First-principles data

HSE06 ΔSCF on r²SCAN+rVV10 geometries run on bare AlN(10-10), C atom (in C3H9Si; bonded to 3 H and Si; one of 2 alike) of reacted SiMe4 (split into C3H9Si (on Al and N) and CH3 (on Al)), coverage 1.08 per nm² (remark: not checked against measurements; other products may be lower) finished: core-level C 1s binding-energy shift (relative to C bonded to 3 H and Si in gaseous SiMe4) = -0.76 eV
rev-vdW-DF2//r²SCAN+rVV10 run on amorphous InGaZnO4 with an areal OH density of 6.9 groups/nm², reaction O-H* + O-AlMe2* → (O)2AlMe* + CH4 (later ligand exchange; following O-H* + AlMe3 → O-AlMe2* + CH4; the grafted Al is bonded to one O and one OH of the surface), A = 1.16 nm² per surface cell (remark: r2SCAN+rVV10 missed its lab check on barriers; one patch of a glass that a learned potential made) finished: activation energy barrier (Ea) = 0.86 eV, reverse barrier from the adsorbed products = 1.60 eV
r²SCAN+rVV10 run on bare Cu(111) slab, reaction [C4H4N]* + HfCp(NMe2)3 → NMe2* + [C4H4N]Hf(C5H5)(NMe2)2* (HfCp(NMe2)3 = (cyclopentadienyl)tris(dimethylamido)hafnium) at a full inhibitor layer of pyrrole (bound by pyrrole → C4H4N* + ½ H2; 4.0 per nm²), A = 1.48 nm² per cell (remark: not checked against measurements; from a constrained structure, not a true saddle) finished: saddle-point energy relative to the isolated reactants = 0.98 eV, activation barrier relative to the adsorbed state = 1.90 eV
r²SCAN-D4//ωB97X-D3(BJ) run on the gas-phase ion-pair formation e⁻ + Si2H5(NiPr2) → NiPr2⁺ (rearranged) + Si2H5⁻ + e⁻, parent molecule: (diisopropylamino)disilane (remark: not checked against measurements) finished: Eth (thermochemical, 0 K) = 6.80 eV
ωB97M-V//ωB97X-D3(BJ) run on the gas-phase dissociation AlMe2(NEt2)⁻ → AlMe2⁻ + NEt2 (remark: not checked against measurements; the ion is at best metastable) finished: ΔE_diss(0 K) = 2.84 eV
transition-state theory on r²SCAN+rVV10 run on bare Ru(0001) slab, reaction CoCp(CO)2 → Co(C5H5)(CO)* + CO* (CoCp(CO)2 = dicarbonyl(cyclopentadienyl)cobalt) at a full inhibitor layer of acetylacetone (enol) (bound by Hacac → C5H7O2* + ½ H2; 2.5 per nm²), less one molecule per cell,, 1.57 nm² periodic slab, gas held at 10 Pa (remark: not checked against measurements; from a constrained structure, not a true saddle; with estimated vibrations) finished: log10 of the backward rate constant (s⁻¹) at 250 °C = 7.6, log10 of the reaction probability at 250 °C = 0.0
ωB97M-V//r²SCAN+rVV10 run on RuCpEt(CO)2 adsorbed on amorphous HfO2 with 6.7 OH per nm², coverage 0.84 × 10¹⁴ cm⁻², molecular state (remark: not checked against measurements; one small patch, and a learned potential made the glass) finished: E_ads (negative for stable adsorption) = -1.18 eV
ωB97M-V/SMD//B3LYP-D4 run on third intermediate in the aqueous cleavage of the Si-N bond of Si(OSiH3)2(NH2)-NHSiH3 (a cluster model of silicon oxynitride) by HF, 3 further explicit waters, etchant at 1 mol/L, associative path; at this point: adduct finished: Si–N(leaving group) Wiberg bond index = 0.43, IAO charge on the central Si atom = 1.82 e, charge of the departing N atom in the intrinsic atomic orbital basis = -0.93 e, Wiberg bond index (WBI) for the new Si-F bond = 0.49
CCSD(T)//ωB97X-D3(BJ) run on gas-phase dissociation Al(SiMe3)Cl2 → AlCl2 + SiMe3 (remark: not checked against measurements) finished: bond dissociation energy at 0 K = 3.13 eV
ωB97M-V//r²SCAN+rVV10 run on amorphous SiO2 with 4.1 OH per nm², reaction O-[C5H15N2Si]* + HfCl4 → O-HfCl3* + [C5H15N2Si]Cl at a full inhibitor layer of tris(dimethylamino)(methyl)silane (bound by SiMe(NMe2)3 + H* → SiC5H15N2* + C2H7N; 1.4 per nm²), 1.45 nm² cell (remark: not checked against measurements; one patch of a glass that a learned potential made; other bonds change too; the slab has a lower form) finished: ΔE, separated reactants → adsorbed products = -1.15 eV, reaction energy to the fully separated products, referenced to the separated reactants = -0.30 eV
LAK on r²SCAN geometries run on amorphous In-Zn-O with In:Zn = 1:3, O atom (bonded to 3 Zn; 3.81 Å from the defect) at interstitial H (charge -1; as H on metal; nearest metals Zn at 1.7 Å, In at 1.9 Å, Zn at 2.6 Å, Zn at 2.8 Å and Zn at 3.2 Å) (remark: such values missed their lab check; a learned potential made the glass; usually not the lowest form at this charge) finished: nuclear quadrupole coupling constant C_Q of ¹⁷O = -2.39 MHz
HSE06 + Boltzmann transport with a constant relaxation time run on hexagonal Ba5Ga5Pb (P-6m2), at the r2SCAN equilibrium geometry (remark: the same calculation in r2SCAN missed its lab check on Hall coefficients for a constant mean free path; may not be converged) finished: initial slope dρ_H/dB of the ordinary Hall resistivity for B ∥ a at 295 K (negative if electron-like) = 9.42 ×10⁻¹⁰ m³/C, ordinary weak-field Hall coefficient at 295 K with the field along the c axis (negative for electron-like carriers) = -8.75 ×10⁻¹⁰ m³/C, ordinary RH at 295 K (low-field limit, directional average, negative if electron-like) = 3.37 ×10⁻¹⁰ m³/C